Calculated properties

[r²SCAN+SOC] TaIrCoAl (P4mm): DOS near E_F (about ±0.4 eV) = 0.593 states/eV per atom
[LDA] GaAlAsSb (P3m1), neutral antisite As on the Sb sublattice, 36-site supercell, all Δμ = 0 relative to the elemental phases (remark: doubtful: it includes the strain energy of another functional's geometry): E_f = -0.59 eV